Computed values

formula & symmetry & method & remark & highest Γ-point phonon frequency [cm-1] \\
\hline
K$_{2}$MoCl$_{3}$Br$_{3}$ & R3m, no. 160 & PET-OMat-S (machine-learned potential) & without LO-TO splitting & 305 \\
PbGeCSi & R3m, no. 160 & revPBE & without LO-TO splitting & 799 \\